Q: What does r2SCAN give for orthorhombic Hf2Zr3In3 intermetallic (Immm)?
A: The spectral extent of optical hyperbolicity is 0.00 eV and the average interband ε₂ between 800 and 2500 nm is 38.

Task: estimate the r2SCAN result for hexagonal Nb4C3S (P63/mmc).
Answer: spectral extent of optical hyperbolicity 0.00 eV and average interband ε₂ between 800 and 2500 nm 41

Q: What does r2SCAN give for hexagonal Sc2Mg2InGa intermetallic (P-6m2)?
A: The spectral extent of optical hyperbolicity is 0.00 eV and the average interband ε₂ between 800 and 2500 nm is 32.

Q: What does r2SCAN give for monoclinic Sr4Pd2Ag3 intermetallic (C2/m)?
A: The spectral extent of optical hyperbolicity is 0.00 eV and the average interband ε₂ between 800 and 2500 nm is 32.

Task: estimate the r2SCAN result for monoclinic Sc6Pt5Sn intermetallic (P2/m).
Answer: spectral extent of optical hyperbolicity 0.00 eV and average interband ε₂ between 800 and 2500 nm 36

Q: What does r2SCAN give for monoclinic MgZn3Al intermetallic (P21/m)?
A: The spectral extent of optical hyperbolicity is 0.00 eV and the average interband ε₂ between 800 and 2500 nm is 69.

Task: estimate the r2SCAN+rVV10 result for orthorhombic lanthanum magnesium oxide La3MgO (Imm2).
Answer: spectral extent of optical hyperbolicity 0.00 eV and average interband ε₂ between 800 and 2500 nm 33

Task: estimate the r2SCAN result for tetragonal Y2Ni3PtGa4 intermetallic (P-4m2).
Answer: spectral extent of optical hyperbolicity 0.00 eV and average interband ε₂ between 800 and 2500 nm 43

Task: estimate the r2SCAN result for Ta2NbAu (P4/mmm).
Answer: spectral extent of optical hyperbolicity 0.00 eV and average interband ε₂ between 800 and 2500 nm 45

Task: estimate the r2SCAN result for hexagonal samarium copper silicide SmCuSi (P63/mmc).
Answer: spectral extent of optical hyperbolicity 0.11 eV and average interband ε₂ between 800 and 2500 nm 32

Task: estimate the r2SCAN result for Sc2MgCu2 (P4/mbm).
Answer: spectral extent of optical hyperbolicity 0.00 eV and average interband ε₂ between 800 and 2500 nm 36

Task: estimate the r2SCAN result for hexagonal Y4Mg3 intermetallic (P6/mmm).
Answer: spectral extent of optical hyperbolicity 0.00 eV and average interband ε₂ between 800 and 2500 nm 30